Formula  Space group  System  Method  Remark  Substitution energy [eV]
Au4Ag5InSn2  P3m1  gallium dopant on a tin site (site 1 of 2), 1 in 8  WC  doubtful: it includes the strain energy of another functional's geometry  -0.4
ordered Ba0.5Ca0.5RuO4  P-1  nitrogen dopant on an oxygen site (4-fold site), 1 in 24  r2SCAN  -  2.9
beta′-Mg9Si5  -  platinum dopant on a silicon site (site 3 of 3), 1 in 10  PBEsol  -  -1.3
RuIr2Si2  P-3m1  gold dopant on an iridium site, 1 in 12  r²SCAN+SOC  doubtful: it includes the strain energy of another functional's geometry  0.8
Bi4As2Se3  P-3m1  silicon dopant on an arsenic site, 1 in 8  PET-MAD-S 1.6 (machine-learned potential)  doubtful: it includes the strain energy of another functional's geometry  1.4
CdSn7O8  P4mm  gold dopant on a tin site (site 1 of 7), 1 in 14  optB88-vdW  doubtful: it includes the strain energy of another functional's geometry  2.1
Au7Cu2  P-62m  Li substituting for Au (12-fold site), 1 in 21  BEEF-vdW  -  -1.2
ordered Cd0.125Hg0.875Te  Cm  selenium dopant on a tellurium site (site 3 of 8), 1 in 24  MACE-MPA-0+D3(BJ) (machine-learned potential)  -  -0.2
Na3InP2  P2_1/c  germanium dopant on an indium site (site 1 of 2), 1 in 8  rSCAN  doubtful: it includes the strain energy of another functional's geometry  1.2
Mg2Pd4In3  P-3m1  gold dopant on a palladium site (14-fold site), 1 in 16  HSE06  -  0.7
Fe4Al3B2  P4/mmm  cobalt dopant on an iron site (14-fold site), 1 in 16  HSE06  -  -1.2
cubic Laves phase NbCr2  -  germanium dopant on a chromium site, 1 in 16  r²SCAN+rVV10  doubtful: it includes the strain energy of another functional's geometry  -1.5
In2Ga4As3Sb3  P31m  cadmium dopant on an indium site, 1 in 6  HSE06  -  0.7
CaPtGeSi2  I4mm  Pb substituting for Ge, 1 in 9  r2SCAN  -  1.2
Pb7SnSe3Te5  P1  Na substituting for Pb (site 2 of 7), 1 in 14  rev-vdW-DF2  doubtful: it includes the strain energy of another functional's geometry  -0.4
Pt9Zn2Sn  P4/mmm  copper dopant on a platinum site (site 1 of 4), 1 in 18  r2SCAN  -  0.1